S substituting for Al at the Σ5 (310)[001] symmetric tilt grain boundary in θ-CuAl2, 1.1 solute atoms per nm² by RPBE (remark: not checked against measurements; may include another fault beside the boundary) → ΔE$_{seg}$, most stable site, referenced to the like site in bulk CuAl$_{2}$ (negative for binding) -0.96 eV